## CuCr$_{2}$S$_{4}$ (copper thiochromite) (C2/m, monoclinic)
DFT (PBEsol) results
remark: not the ground state
closest interatomic contact involving copper: 2.328 Å

## Cu$_{2}$GeTe$_{3}$ (copper germanium telluride) (Cc, monoclinic)
DFT (r2SCAN) results
closest interatomic contact involving copper: 2.549 Å